Calculated properties

| Compound | Case | Theory | Remark | Result |
|---|---|---|---|---|
| Ru(0001) (clean surface) | MoCl5 adsorbed, 1.01 nm² supercell, gas pressure 10 Pa | transition-state theory on r2SCAN+rVV10 | - | log10 of the equilibrium fractional coverage by the intact molecule at 250 °C, ignoring reactions 0.0 |
| amorphous SiO2 with 4.1×10¹⁴ F atoms/cm² | ligand transfer F* + AlCl(CH3)2 → Cl* + AlF(CH3)2, which hands Cl to a top Si atom (originally bonded to 3 O and 1 F), simulation cell with a 1.45 nm² cross-section parallel to the surface | transition-state theory on HSE06-D3(BJ)//r2SCAN+rVV10 | r2SCAN+rVV10 missed its lab check on barriers; a higher saddle may lie on the way; one patch of a glass that a learned potential made; the products lie above the transition state | log10 of the pseudo-first-order rate constant in s⁻¹ per free site, from the gas at 1 Torr and 150 °C -3.9; log10 of the pseudo-first-order rate constant in s⁻¹ per free site, from the gas at 1 Torr and 250 °C -3.2; log10 of the pseudo-first-order rate constant in s⁻¹ per free site, from the gas at 1 Torr and 350 °C -2.6; log10 k_ads→TS (s⁻¹) at 150 °C, adsorbed state as reactant -1.0; log10 k_ads→TS (s⁻¹) at 250 °C, adsorbed state as reactant 1.4; log10 k_ads→TS (s⁻¹) at 350 °C, adsorbed state as reactant 3.1 |
| bare tungsten (110) substrate | band of the up-and-down vibration of H bonded to three W (mixed with the in-plane vibration of H bonded to three W; 2 modes per cell) at the reacting site after the step H2 → H* + H* (H2 dissociates at a bond to H), cell covering 1.1 square nanometres | rev-vdW-DF2 | such values missed their lab check in r2SCAN+rVV10; the product may have lower forms | intensity-weighted ⟨ν̃_harm⟩ 1231 cm^-1 |
| 2D GeSe (monolayer, SnS prototype) | at +2% strain along the zigzag axis with the other axis held, in a form with the cell's two metals shifted opposite ways, on the polar form's lattice | DFT-r2SCAN | not checked against measurements | energy relative to the polar phase 219.07 meV per 4-atom cell |